First-principles data

wurtzite AlN in P63mc, interstitial N, charge +3, Cs symmetry
functional: PBEsol at r2SCAN's lattice
length of the defect's N-N bond: 1.145 Å

magnesium oxide in Fm-3m, complex of N on the O site and N on the O site, charge state +3, C_2v symmetry
functional: HSE06 at r2SCAN's lattice
length of the defect's N-N bond: 1.178 Å

alpha-gallium nitride, complex of the N self-interstitial and Ge on the Ga site, charge state +1, C1 symmetry, close to Cs
functional: r²SCAN
length of the defect's N-N bond: 1.339 Å
net integrated spin magnetization: 1 μ_B

bare monoclinic ZrO2(-111), N atom (bonded to N) of intact adsorbed N2O, coverage 0.75 per nm²
functional: r2SCAN+rVV10
d(N–N): 1.12 Å
Δz above the uppermost heavy atom of the adsorbate-free surface: 2.5 Å